First-principles data

Task: estimate the BLYP result for AgInO (Cmme) (remark: doubtful: it relaxed to a cell whose proportions differ from the given one's by over 8%).
Answer: mean density of states in a window of roughly ±0.2 eV centred on EF 0.041 states/eV per atom

Task: estimate the DFT-PBE result for B2 WMo (Pm-3m).
Answer: mean density of states in a window of roughly ±0.2 eV centred on EF 0.520 states/eV per atom and mean Fermi speed 6.235 10⁵ m/s

Task: estimate the r2SCAN+rVV10 result for GePbSe3 (P3m1) (ε_biax = -3% in the (0001) plane) (remark: doubtful: it relaxed to a cell whose proportions differ from the given one's by over 8%).
Answer: mean density of states in a window of roughly ±0.2 eV centred on EF 0.274 states/eV per atom, E_strained − E_unstrained 11.60 meV per atom and average in-plane normal stress (+ tensile, − compressive) -2.507 GPa

Task: estimate the DFT (LDA) result for NiP4Pb3 (I-42m) ((100)-plane biaxial strain: +2%, cell clamped out of plane).
Answer: mean density of states in a window of roughly ±0.2 eV centred on EF 0.213 states/eV per atom, E_strained − E_unstrained 8.249 meV per atom and average in-plane normal stress (+ tensile, − compressive) 2.680 GPa

Q: What does DFT-PBE give for Al5RuW2 (P4/mmm)?
A: The mean density of states in a window of roughly ±0.2 eV centred on EF is 0.557 states/eV per atom.

Q: What does DFT-PBE give for CN3Nb2Ta2 (P4/mmm) (pressure: 2 GPa)?
A: The mean density of states in a window of roughly ±0.2 eV centred on EF is 0.475 states/eV per atom.

Task: estimate the DFT-PBE result for monoclinic Cr3Se4 (C2/m) (+1% uniaxial strain along [010]).
Answer: mean density of states in a window of roughly ±0.2 eV centred on EF 0.328 states/eV per atom, spin polarization near the Fermi level 82.76 %, maximum local spin moment 3.380 μB, E_strained − E_unstrained 0.531 meV per atom and uniaxial stress σ (positive in tension) 0.893 GPa
Measurements on unstrained Cr3Se4 (C2/m) find an ordered moment of 4 μB (for Cr, 4.2 K, Cr I site).

Q: What does DFT-PBEsol give for Cl6LuSm (P-6)?
A: The mean density of states in a window of roughly ±0.2 eV centred on EF is 1.073 states/eV per atom, the spin polarization near the Fermi level is 99.98 % and the maximum local spin moment is 5.079 μB.

Task: estimate the DFT-PBE result for TaAl2 (Fm-3m) (remark: doubtful).
Answer: mean density of states in a window of roughly ±0.2 eV centred on EF 1.068 states/eV per atom

Q: What does rev-vdW-DF2 give for CrS4Ta (P-6m2) (remark: doubtful: a missing or small moment may come from starting with too little spin, or none)?
A: The mean density of states in a window of roughly ±0.2 eV centred on EF is 0.432 states/eV per atom.

Q: What does rev-vdW-DF2 give for CoV2Se4 (C2/m) (+2% uniaxial strain along [100])?
A: The mean density of states in a window of roughly ±0.2 eV centred on EF is 0.790 states/eV per atom.

Task: estimate the DFT-PBEsol result for Mo2CoNiSi2 (R-3m) (+0.75% uniaxial strain along [11-20]).
Answer: mean density of states in a window of roughly ±0.2 eV centred on EF 0.666 states/eV per atom, E_strained − E_unstrained 0.295 meV per atom and uniaxial stress σ (positive in tension) 1.088 GPa

Task: estimate the DFT (LDA) result for S2Se2TaW (P3m1) (ε_biax = +3% in the (0001) plane).
Answer: mean density of states in a window of roughly ±0.2 eV centred on EF 0.442 states/eV per atom

Q: What does DFT (LDA) give for CuIn2GeO6 (P-6m2) (remark: doubtful)?
A: The mean density of states in a window of roughly ±0.2 eV centred on EF is 0.140 states/eV per atom and the spin polarization near the Fermi level is 23.48 %.

Q: What does DFT (LDA) give for CdSe2Sn (P-6m2)?
A: The mean density of states in a window of roughly ±0.2 eV centred on EF is 0.172 states/eV per atom.

Q: What does DFT-PBE give for GeSi (P6_3/mmc) (remark: doubtful)?
A: The mean density of states in a window of roughly ±0.2 eV centred on EF is 0.336 states/eV per atom.